| Crystal | Symmetry | Case | Theory | Result | experimental value |
|---|---|---|---|---|---|
| MgTi4Mn2 | I4/mmm | - | r²SCAN | largest atomic moment 3.57 μB; magnetisation 0.00 T; size of the spin polarisation at Fermi level 0.00 %; lead of parallel spins over the best other order -93 meV per magnetic atom | - |
| orthorhombic yttrium gold fluoride (YAuF6) | Pna2_1, no. 33 | - | r²SCAN+rVV10 | formation energy -2.84 eV per atom | - |
| orthorhombic lanthanum vanadium manganese boride (LaVMnB6) | Imm2, no. 44 | (110)-oriented surface | r²SCAN | work function 3.36 eV | - |
| triclinic nickel cobalt tin sulfide (NiCoSnS4) | P1, no. 1 | - | r²SCAN+rVV10 | formation energy -0.40 eV per atom | - |
| tetragonal magnesium telluride | P4_2/mmc, no. 131 | - | an optimally tuned hybrid with spin-orbit coupling | calculated band gap 2.06 eV | MgTe (zincblende, F-43m): band gap 3.4 eV (direct, low temperature) |
| tetragonal tantalum molybdenum oxide (TaMo2O6) | P4_2nm, no. 102 | - | r²SCAN+U | largest altermagnetic splitting 0.34 eV; mean altermagnetic splitting 0.081 eV; lead of the best altermagnetic order over the best other 1.9 meV per magnetic atom | - |
| Ca2Cu5N3 | P21/m | - | r²SCAN | calculated band gap 0.00 eV | - |
| tetragonal MnCo2CuInSi | P4mm, no. 99 | - | r²SCAN | volume 13.6 Å³ per atom | - |
| trigonal niobium vanadium nitride (Nb8V3N12) | P-31m, no. 162 | double counting: fixed, bands: pbesol, kelvin: 600 | PBEsol+DMFT at 600 K with a fixed double counting, paramagnetic | paramagnet's gap by DMFT 0.0 eV; mass enhancement by DMFT 2.73; electronic heat capacity coefficient γ by DMFT, per formula unit 86.0 mJ/(mol K²); paramagnet's largest lasting local moment along one axis by DMFT 1.60 μB; largest instantaneous local moment along one axis by DMFT 2.19 μB | - |
| monoclinic NiTiSiO5 | C2/m, no. 12 | - | r²SCAN+U | largest atomic moment 1.68 μB; magnetisation 0.00 T; lead of parallel spins over the best other order -1 meV per magnetic atom | - |
| hexagonal nickel palladium phosphide (Ni3PdP2) | P-62m, no. 189 | (11-23)-oriented surface, NM calculation | r²SCAN | surface energy 1.07 J/m² | - |
| Mg5B2 | P-6m2 | - | r²SCAN | magnetic moment 0.00 μB per atom | - |
| orthorhombic intermetallic Ti11CrAl4 | Amm2, no. 38 | - | r²SCAN | magnetic moment 0.00 μB per atom | - |
| triclinic ZnCO3·5H2O | P-1, no. 2 | - | r²SCAN+rVV10 | volume 7.6 Å³ per atom | - |
| monoclinic manganese scandium oxide (MnScO3) | Cc, no. 9 | - | r²SCAN | volume 10.9 Å³ per atom | - |
| orthorhombic Pd2SeS | Ama2, no. 40 | - | r²SCAN+rVV10 | density 7.27 g/cm³; energy above competing phases 3 meV/atom; cohesive energy 4.09 eV/atom | - |